Simulation summary

crystal & case & functional & remark & result \\
\hline
free-standing (011) slab of polar orthorhombic (Pca21) Hf$_{0.5}$Zr$_{0.5}$O$_2$ with 6 cation layers & polar c axis, layer-by-layer Hf/Zr ordering, OH⁻ and H⁺ adsorbed on the positive and negative faces respectively, each at 1 per 37 Å² & r²SCAN on r²SCAN+rVV10 geometries & not checked against measurements; the bare film is only metastable & adsorption energy ΔE$_{ads}$ of H$_2$O on the bare slab, normalized per pair of surface charges added (negative if stabilizing) -3.099 eV \\
unsupported (100) nanosheet comprising 6 cationic layers of antipolar Pbca-HfO$_2$ & indices referred to a 10.0 × 5.2 × 5.0 Å cell, 2 O adsorbed as peroxide per 26 Å² surface cell on each side & r²SCAN on r²SCAN+rVV10 geometries & not checked against measurements; the bare film is only metastable & chemisorption energy per O from O$_2$ as a peroxo species on the bare film (negative when favoured) 0.148 eV \\
free-standing (101) slab of polar orthorhombic (Pca21) ZrO$_2$ with 8 cation layers & polar axis along c, under +1.5% biaxial strain, 1 OH⁻ adsorbed on the positive surface and 1 H⁺ on the negative surface per 38 Å² cell & one-shot HSE06 on r²SCAN+rVV10 orbitals and geometries & not checked against measurements; the bare film is only metastable & adsorption energy ΔE$_{ads}$ of H$_2$O on the bare slab, normalized per pair of surface charges added (negative if stabilizing) -2.757 eV \\